compound & symmetry & system & method & remark & result \\
\hline
TiVFeCo intermetallic & F-43m, No. 216 & +1.6% biaxial strain in the (001) plane, other dimensions held & GGA-PBEsol & - & electronic density of states near the Fermi level (within about 0.2 eV) 0.971 states/eV per atom; average v_F 2.277 10⁵ m/s; spin polarization P close to the Fermi level 60.48 %; largest on-site spin moment 1.066 μB; E_strained − E_unstrained 7.631 meV per atom; mean in-plane normal stress in the tension-positive convention 7.064 GPa \\
scandium titanium niobium germanide (Sc₂TiNbGe₂) & P-4m2, No. 115 & +3% biaxial strain in the (001) plane & revTPSS & - & electronic density of states near the Fermi level (within about 0.2 eV) 0.703 states/eV per atom \\
SbTeSe₃ & P2₁/m, No. 11 & at 6 GPa & OFR2 & - & electronic density of states near the Fermi level (within about 0.2 eV) 0.161 states/eV per atom \\
plutonium selenide (PuSe₂) & P4/nmm, No. 129 & - & r²SCAN & - & electronic density of states near the Fermi level (within about 0.2 eV) 0.650 states/eV per atom; spin polarization P close to the Fermi level 77.23 %; largest on-site spin moment 5.018 μB \\
anti-CdI2-type Ti2O & P-3m1 & +2.25% shear strain between [0001] and [1-100] & TM & - & electronic density of states near the Fermi level (within about 0.2 eV) 0.352 states/eV per atom; average v_F 3.989 10⁵ m/s; E_strained − E_unstrained 2.208 meV per atom; shear stress component 2.528 GPa \\
TaCr₂Ga intermetallic & P4/mmm, No. 123 & - & SCAN & - & electronic density of states near the Fermi level (within about 0.2 eV) 0.564 states/eV per atom; average v_F 3.494 10⁵ m/s; spin polarization P close to the Fermi level -51.31 %; largest on-site spin moment 2.203 μB \\
thallium iron selenide (TlFeSe₂) & C2/m, No. 12 & -1% uniaxial strain along [010] & v2-sregTM & not the ground state; doubtful & electronic density of states near the Fermi level (within about 0.2 eV) 0.702 states/eV per atom \\
MoRu₂Al₆ intermetallic & Fmmm, No. 69 & +1% biaxial strain in the (001) plane & vdW-DF3-opt1 & - & electronic density of states near the Fermi level (within about 0.2 eV) 0.708 states/eV per atom \\
W₂Ir₃Zn intermetallic & P4/mmm, No. 123 & - & r²SCAN & - & electronic density of states near the Fermi level (within about 0.2 eV) 0.434 states/eV per atom \\
Au₅Zn intermetallic & P-62m, No. 189 & - & LDA (VWN) & - & electronic density of states near the Fermi level (within about 0.2 eV) 0.280 states/eV per atom \\
FeWS2Se2 & C2/m & - & rVV10 & - & electronic density of states near the Fermi level (within about 0.2 eV) 0.769 states/eV per atom; spin polarization P close to the Fermi level -21.73 %; largest on-site spin moment 1.831 μB \\
lanthanum nickel copper silicide (La₂Ni₄CuSi₃) & P-4m2, No. 115 & - & HSE & - & electronic density of states near the Fermi level (within about 0.2 eV) 0.446 states/eV per atom \\